Computed values

HgZnTe2 [Cm] by r2SCAN+rVV10 and r2SCAN → maximum thickness-shear electromechanical coupling coefficient k² 0.2 %, maximum effective transverse piezoelectric coefficient e31,f 0.10 C m⁻², maximum energy harvesting figure of merit 0.08 GPa
NaBe4SbO7 [P63mc] by r2SCAN → maximum thickness-shear electromechanical coupling coefficient k² 0.3 %, maximum effective transverse piezoelectric coefficient e31,f 0.23 C m⁻², maximum energy harvesting figure of merit 0.59 GPa
CdBeO2 [I-42d] by r2SCAN → maximum thickness-shear electromechanical coupling coefficient k² 10.7 %, maximum effective transverse piezoelectric coefficient e31,f 1.39 C m⁻², maximum energy harvesting figure of merit 14.8 GPa
Mg4Te3S [Pmm2] by r2SCAN+rVV10 and r2SCAN → maximum thickness-shear electromechanical coupling coefficient k² 2.5 %, maximum effective transverse piezoelectric coefficient e31,f 0.20 C m⁻², maximum energy harvesting figure of merit 0.59 GPa
CoGaAlO4 [P41] by r2SCAN+U and HSE06 → maximum thickness-shear electromechanical coupling coefficient k² 0.0 %, maximum effective transverse piezoelectric coefficient e31,f 0.03 C m⁻², maximum energy harvesting figure of merit 0.01 GPa
Mg3ZnS4 [P-43m] by r2SCAN → maximum thickness-shear electromechanical coupling coefficient k² 3.4 %, maximum effective transverse piezoelectric coefficient e31,f 0.27 C m⁻², maximum energy harvesting figure of merit 1.2 GPa
NbSeO5 [P1] by r2SCAN+rVV10 and r2SCAN → maximum thickness-shear electromechanical coupling coefficient k² 11.5 %, maximum effective transverse piezoelectric coefficient e31,f 1.00 C m⁻², maximum energy harvesting figure of merit 6.1 GPa
MoCr2Si6 [C222] by r2SCAN → maximum thickness-shear electromechanical coupling coefficient k² 0.2 %, maximum effective transverse piezoelectric coefficient e31,f 0.61 C m⁻², maximum energy harvesting figure of merit 0.75 GPa